First-principles data

Formula; Space group; Functional; Result
CoGaGe; P4/nmm; r2SCAN meta-GGA; "distance between the nearest cobalt and germanium atoms 2.44 Å; distance between the nearest gallium and germanium atoms 2.49 Å"
YAcO2Se; P4mm; r2SCAN meta-GGA; "distance between the nearest yttrium and oxygen atoms 2.23 Å; distance between the nearest actinium and oxygen atoms 2.54 Å; distance between the nearest yttrium and selenium atoms 2.80 Å"
HfZr2Ni2Pd2As4; Pm; r2SCAN meta-GGA; "distance between the nearest nickel and arsenic atoms 2.37 Å; distance between the nearest palladium and arsenic atoms 2.47 Å; distance between the nearest zirconium and arsenic atoms 2.61 Å; distance between the nearest hafnium and arsenic atoms 2.76 Å"
Y6Mg23Zn; Fm-3m; r2SCAN meta-GGA; "distance between the nearest yttrium and zinc atoms 2.89 Å; shortest Mg–Mg distance 2.92 Å"